First-principles data

amorphous In-Ga-Zn-O (In:Ga:Zn = 1:1:4), O atom (neighbours Ga at 1.84 Å (which has 4 O), Zn at 1.94 Å (4 O), Zn at 2.00 Å (4 O), In at 2.41 Å (5 O)), quenched sample no. 3, free of defects, convolved with a 1 eV broadening function, energies calibrated on the observed peak of ZnO by r2SCAN with a full core hole (remark: not checked against measurements; a learned potential made the glass) → peak absorption cross section at the oxygen K edge (1st peak out of 2) 1.07 Mb, O K-edge XANES peak height (absolute cross section, 2nd of 2 peaks) 0.43 Mb
amorphous In-Ga-Zn-O (In:Ga:Zn = 5:1:6), O atom (neighbours Zn at 1.90 Å (which has 4 O), In at 2.04 Å (6 O), Zn at 2.12 Å (4 O), In at 2.24 Å (6 O)), quenched sample no. 4, free of defects, convolved with a 1 eV broadening function, energies calibrated on the observed peak of ZnO by LAK with a full core hole on r2SCAN geometries (remark: not checked against measurements; a learned potential made the glass) → peak absorption cross section at the oxygen K edge (1st peak out of 3) 0.92 Mb, O K-edge XANES peak height (absolute cross section, 2nd of 3 peaks) 0.77 Mb, O K-edge XANES peak cross-section (peak 3 of 3) 0.38 Mb
a-InGaZnO₄, O atom (neighbours Zn at 1.89 Å (which has 4 O), In at 2.14 Å (6 O), Zn at 2.20 Å (5 O), In at 2.21 Å (6 O)), quenched sample no. 3, free of defects, convolved with a 1 eV broadening function, energies calibrated on the observed peak of ZnO by LAK with a full core hole on r2SCAN geometries (remark: not checked against measurements; a learned potential made the glass) → peak absorption cross section at the oxygen K edge (1st peak out of 4) 0.86 Mb, O K-edge XANES peak height (absolute cross section, 2nd of 4 peaks) 0.82 Mb, O K-edge XANES peak cross-section (peak 3 of 4) 0.74 Mb, oxygen K-edge X-ray absorption cross section at peak 4 of 4 0.59 Mb
amorphous Ga2O3, O atom (neighbours Ga at 1.90 Å (which has 4 O), Ga at 1.91 Å (4 O), Ga at 1.96 Å (5 O); 2.48 Å from the defect) at an O vacancy (charge +2; the missing O was bonded to 3 Ga; nearest metals Ga at 2.3 Å, Ga at 2.4 Å, Ga at 2.7 Å, Ga at 3.0 Å and Ga at 3.3 Å), 1 eV broadening, energy scale calibrated to ZnO's measured peak by r2SCAN with half a core hole (remark: not checked against measurements; a learned potential made the glass) → peak absorption cross section at the oxygen K edge (1st peak out of 3) 1.18 Mb, O K-edge XANES peak height (absolute cross section, 2nd of 3 peaks) 1.18 Mb, O K-edge XANES peak cross-section (peak 3 of 3) 0.88 Mb